Computed values

Task: estimate the r2SCAN+SOC + Boltzmann transport result for D022 NbPd3 [I4/mmm] (remark: the same calculation in r2SCAN missed its lab check).
Answer: a-axis phonon-limited resistivity at 295 K 11.2 uOhm cm, ρ_c(295 K), phonon-limited 19.9 uOhm cm and ρ_ph,avg at 295 K (average over directions) 13.1 uOhm cm

Q: What does RPBE + Boltzmann transport give for palladosilicide (Pd₂Si) (remark: the same calculation in r2SCAN missed its lab check; the phonons aren't converged)?
A: The a-axis phonon-limited resistivity at 295 K is 27.1 uOhm cm, the ρ_c(295 K), phonon-limited is 19.9 uOhm cm and the ρ_ph,avg at 295 K (average over directions) is 24.2 uOhm cm.

Q: What does r2SCAN + Boltzmann transport with electron-phonon scattering give for Pd₅AgP [P4/mmm] (remark: this method missed its lab check)?
A: The a-axis phonon-limited resistivity at 295 K is 8.88 uOhm cm, the ρ_c(295 K), phonon-limited is 10.7 uOhm cm, the phonon-limited resistivity 3/Tr(σ) at 295 K is 9.41 uOhm cm and the electron mean free path at 295 K, ρλ/ρ_ph is 13.8 nm.

Q: What does RPBE + Boltzmann transport give for A15 Mo₃Al (remark: the same calculation in r2SCAN missed its lab check)?
A: The electron-phonon resistivity ρ_e-ph at T = 295 K is 23.2 uOhm cm, the electron-phonon resistivity ρ_e-ph at T = 373 K is 30.5 uOhm cm and the electron-phonon resistivity ρ_e-ph at T = 673 K is 57.6 uOhm cm.

Q: What does RPBE + Boltzmann transport give for MgAg₂Cd [Fm3̄m] (remark: the same calculation in r2SCAN missed its lab check)?
A: The electron-phonon resistivity ρ_e-ph at T = 295 K is 5.30 uOhm cm, the electron-phonon resistivity ρ_e-ph at T = 373 K is 6.75 uOhm cm and the electron-phonon resistivity ρ_e-ph at T = 673 K is 12.3 uOhm cm.

Task: estimate the PBEsol + Boltzmann transport with electron-phonon scattering result for epsilon-TiH2 [I4/mmm] (remark: the same calculation in r2SCAN missed its lab check).
Answer: a-axis phonon-limited resistivity at 295 K 27.0 uOhm cm, ρ_c(295 K), phonon-limited 25.5 uOhm cm, phonon-limited resistivity 3/Tr(σ) at 295 K 26.4 uOhm cm and electron mean free path at 295 K, ρλ/ρ_ph 5.44 nm

Q: What does PBEsol + Boltzmann transport with electron-phonon scattering give for ZrTi₂O [Cmmm] (axes c < a < b) (remark: the same calculation in r2SCAN missed its lab check)?
A: The a-axis phonon-limited resistivity at 295 K is 24.5 uOhm cm, the electron-phonon resistivity at 295 K along [010] is 28.6 uOhm cm, the ρ_c(295 K), phonon-limited is 34.5 uOhm cm, the phonon-limited resistivity 3/Tr(σ) at 295 K is 28.6 uOhm cm and the electron mean free path at 295 K, ρλ/ρ_ph is 4.71 nm.

Q: What does r2SCAN + Boltzmann transport give for rock-salt SnAs (remark: this method missed its lab check; the phonons aren't converged)?
A: The electron-phonon resistivity ρ_e-ph at T = 295 K is 9.48 uOhm cm, the electron-phonon resistivity ρ_e-ph at T = 373 K is 12.1 uOhm cm and the electron-phonon resistivity ρ_e-ph at T = 673 K is 22.0 uOhm cm.

Q: What does r2SCAN+SOC + Boltzmann transport give for Au2InGa2 [P63/mmc] (remark: the same calculation in r2SCAN missed its lab check)?
A: The a-axis phonon-limited resistivity at 295 K is 10.2 uOhm cm, the ρ_c(295 K), phonon-limited is 26.0 uOhm cm and the ρ_ph,avg at 295 K (average over directions) is 12.8 uOhm cm.

Q: What does RPBE + Boltzmann transport give for 9R Li?
A: The a-axis phonon-limited resistivity at 295 K is 9.65 uOhm cm, the ρ_c(295 K), phonon-limited is 9.15 uOhm cm and the ρ_ph,avg at 295 K (average over directions) is 9.48 uOhm cm.

Q: What does RPBE + Boltzmann transport give for LiRhAl₂ [Fm3̄m] (remark: the same calculation in r2SCAN missed its lab check)?
A: The electron-phonon resistivity ρ_e-ph at T = 295 K is 9.25 uOhm cm, the electron-phonon resistivity ρ_e-ph at T = 373 K is 12.0 uOhm cm and the electron-phonon resistivity ρ_e-ph at T = 673 K is 22.4 uOhm cm.

Task: estimate the r2SCAN + Boltzmann transport with electron-phonon scattering result for hexagonal HfB₂ (remark: this method missed its lab check).
Answer: a-axis phonon-limited resistivity at 295 K 4.52 uOhm cm, ρ_c(295 K), phonon-limited 5.52 uOhm cm, phonon-limited resistivity 3/Tr(σ) at 295 K 4.81 uOhm cm and electron mean free path at 295 K, ρλ/ρ_ph 45.2 nm